Computed values

## InSnF<sub>4</sub> (space group P-1)
r²SCAN shifted to the HSE06 gap results
refractive index at long wavelengths: 1.85
electronic permittivity: 3.41
refractive index at 589 nm: 1.94
birefringence at long wavelengths: 0.095
birefringence at 589 nm: 0.145
Abbe number: 11

## Rb<sub>2</sub>EuI<sub>4</sub> (space group Pbam)
r²SCAN+rVV10 shifted to the HSE06 gap results
refractive index at long wavelengths: 1.72
electronic permittivity: 2.97
refractive index at 589 nm: 1.76
birefringence at long wavelengths: 0.012
birefringence at 589 nm: 0.017
Abbe number: 30

## NaPbScCl<sub>6</sub> (space group P-31c)
r²SCAN shifted to the HSE06 gap + spin-orbit coupling results
refractive index at long wavelengths: 1.86
electronic permittivity: 3.46
refractive index at 589 nm: 1.91
birefringence at long wavelengths: 0.074
birefringence at 589 nm: 0.085
Abbe number: 24

## LiYb<sub>4</sub>AuO<sub>8</sub> (space group Cmmm)
r²SCAN shifted to the HSE06 gap results
refractive index at long wavelengths: 2.03
electronic permittivity: 4.14
refractive index at 589 nm: 2.08
birefringence at long wavelengths: 0.134
birefringence at 589 nm: 0.142
Abbe number: 32

## Mg<sub>3</sub>FeO<sub>4</sub> (space group P-1)
r²SCAN+U shifted to the HSE06 gap results
refractive index at long wavelengths: 1.82
electronic permittivity: 3.31
refractive index at 589 nm: 1.85
birefringence at long wavelengths: 0.029
birefringence at 589 nm: 0.035
Abbe number: 37

## NaLi<sub>2</sub>TlF<sub>6</sub> (space group R3)
r²SCAN shifted to the HSE06 gap results
refractive index at long wavelengths: 1.51
electronic permittivity: 2.29
refractive index at 589 nm: 1.53
birefringence at long wavelengths: 0.022
birefringence at 589 nm: 0.024
Abbe number: 45

## Cd4ZnO5 (space group I4)
r²SCAN shifted to the HSE06 gap results
refractive index at long wavelengths: 2.24
electronic permittivity: 5.04
refractive index at 589 nm: 2.41
birefringence at long wavelengths: 0.006
birefringence at 589 nm: 0.013
onset of direct absorption at 1 per μm: 2.47 eV

## Hg3TeS2F6 (space group P-3m1)
r²SCAN+rVV10 shifted to the HSE06 gap results
refractive index at long wavelengths: 2.10
electronic permittivity: 4.40
refractive index at 589 nm: 2.27
birefringence at long wavelengths: 0.353
birefringence at 589 nm: 0.481
onset of direct absorption at 1 per μm: 2.69 eV

## Cs<sub>2</sub>ReI<sub>2</sub>Br<sub>4</sub> (space group I4/mmm)
r²SCAN+rVV10 shifted to the HSE06 gap results
refractive index at long wavelengths: 2.06
electronic permittivity: 4.25
refractive index at 589 nm: 2.20
birefringence at long wavelengths: 0.113
birefringence at 589 nm: 0.175
onset of direct absorption at 1 per μm: 2.80 eV

## metatelluric acid (space group Pc)
r²SCAN+rVV10 shifted to the HSE06 gap results
refractive index at long wavelengths: 1.83
electronic permittivity: 3.34
refractive index at 589 nm: 1.86
birefringence at long wavelengths: 0.043
birefringence at 589 nm: 0.044
Abbe number: 37

## K2ZnCr4O14·2H2O (space group P-1)
r²SCAN shifted to the HSE06 gap results
refractive index at long wavelengths: 1.93
electronic permittivity: 3.71
refractive index at 589 nm: 2.00
birefringence at long wavelengths: 0.108
birefringence at 589 nm: 0.118
Abbe number: 18

## La<sub>3</sub>BeScS<sub>7</sub> (space group P6<sub>3</sub>)
r²SCAN shifted to the HSE06 gap results
refractive index at long wavelengths: 2.50
electronic permittivity: 6.26
refractive index at 589 nm: 2.72
birefringence at long wavelengths: 0.004
birefringence at 589 nm: 0.043
onset of direct absorption at 1 per μm: 2.02 eV

## LiAgPdF<sub>6</sub> (space group P-31c)
r²SCAN shifted to the HSE06 gap results
refractive index at long wavelengths: 2.19
electronic permittivity: 4.82
refractive index at 589 nm: 3.26
birefringence at long wavelengths: 0.128
birefringence at 589 nm: 0.458
onset of direct absorption at 1 per μm: 2.20 eV

## AgTe<sub>3</sub>I (space group Pmna)
r²SCAN+rVV10 shifted to the HSE06 gap results
refractive index at long wavelengths: 3.00
electronic permittivity: 9.00
refractive index at 589 nm: 3.79
birefringence at long wavelengths: 0.571
birefringence at 589 nm: 1.160
onset of direct absorption at 1 per μm: 1.97 eV

## Pb<sub>3</sub>Se<sub>2</sub>Cl<sub>2</sub> (space group C2/m)
r²SCAN+rVV10 shifted to the HSE06 gap results
refractive index at long wavelengths: 2.87
electronic permittivity: 8.22
refractive index at 589 nm: 3.37
birefringence at long wavelengths: 0.452
birefringence at 589 nm: 0.872
onset of direct absorption at 1 per μm: 1.86 eV

## Hg<sub>4</sub>OF<sub>6</sub> (space group P6<sub>3</sub>mc)
r²SCAN shifted to the HSE06 gap results
refractive index at long wavelengths: 1.96
electronic permittivity: 3.84
refractive index at 589 nm: 2.05
birefringence at long wavelengths: 0.035
birefringence at 589 nm: 0.011
onset of direct absorption at 1 per μm: 1.81 eV